DFT results

[r2SCAN] α-Ge, substitutional B atom complexed with a substitutional Bi atom, at the experimental lattice parameters, charge state 0, C_3v symmetry: average B–Ge bond length (3 bonds of the defect B, 64-site supercell, single k-point) = 2.134 Å, net μ_spin = 0 Bohr magnetons